bare Cu(100), ordered monolayer of the phosphonic acid C12H11O3P (R-PO(OH)2 → RPO3H* + ½ H2, R = biphenyl-4-yl), 3.94 molecules per nm², 2 per cell
functional: optB88-vdW on rev-vdW-DF2 geometries
remark: this kind of calculation missed its lab check; such changes were mostly too negative; noisy by about 0.05 eV
change in work function on coating: -1.69 eV